Simulation summary

Compound	Space group	Method	Debye temperature ΘD from the average sound velocity [K]
Pt3TeO2Se3	Cm	rVV10	213.7
tetragonal Fe1 Ni3 Zr8	P422, #89	EAM (force field)	283.4
Ni2CuIn	Pmmm	SevenNet-0 (machine-learned potential)	254.5
RbCuTe	P63/mmc	DFT-PBEsol	207.5
monoclinic Br4 Li1 Na1 Sr1	Cm, #8	DFT-PBEsol	128.2
tetragonal Be2 Cd1 Hg1 Te4	I-4, #82	DFT-PBEsol	214.6
orthorhombic Br2 Ca1 Cl1 K1	Cmcm, #63	DFT-HSE06	198.2
tetragonal F1 La1 Te1	P4/nmm, #129	DFT-PBEsol	274.5
Sc2PdCu	P4/mmm	DFT-HSE06	334.5
hexagonal B8 Lu1 Sc3	P6/mmm, #191	DFT-HSE06	930.7
tetragonal Al2 Co1	P4/mmm, #123	EAM (force field)	375.8
Si5C4Ge	Cm	PET-OMAD-S (machine-learned potential)	860.2
trigonal H1 In1 Sn1 Sr1	P3m1, #156	DFT-PBEsol	253.6
tetragonal Ba2 Cl1 O3 Sc1	P4/nmm, #129	DFT-PBEsol	342.7
tetragonal As1 Li1 O4 Zn1	I-4, #82	DFT-PBEsol	333.8
rhombohedral ordered Zr₀.₅Ti₀.₅As	R-3m, #166	DFT-PBEsol	401.1
Ca2PBr	R-3m	DFT-PBEsol	310.8
SnSi3CGe3	Pmm2	GFN1-xTB (tight binding)	350.1
tetragonal Au1 Cs1 S2	P4/mbm, #127	DFT-PBEsol	162.9
monoclinic Ge1 O6 Zr2	Cm, #8	DFT-PBEsol	436.9
Rb2Te5	C2/m	DFT-r2SCAN	124.7
monoclinic As1 Mg1 Sb1 Zn2	C2/m, #12	SevenNet-0 (machine-learned potential)	174.6
BiRhF6	R-3	DFT-r2SCAN	226.8
trigonal Cd1 O6 Pb1 Te1	P312, #149	BEEF-vdW	304.3